Computed values

| formula | space group | functional | average nearest-neighbor distance around Se (CN = 6) [Å] |
|---|---|---|---|
| Pb5SnSe6 | C2/m | r2SCAN meta-GGA | 3.078 |